1. Ta2SiNS4 (P-3m1): r2SCAN+rVV10 negative of the ratio of the real to the imaginary part of the permittivity at 633 nm 0.00, power reflection coefficient at 633 nm 28 %